First-principles data

monoclinic PbSnBa₂O₆ in C2/m by DFT-HSE06 (remark: doubtful: the cell and its end members may not have kept one structure) → mixing enthalpy with respect to Imma BaPbO₃ and Imma BaSnO₃ 8.514 meV per atom